Simulation summary

When a sheet of W2MoTe3SSe2 is calculated with WC (remark: doubtful: it includes the strain energy of another functional's geometry), the mixing energy relative to isostructural W2MoS4Se2 and W2MoTe4Se2 sheets is 15.93 meV per atom.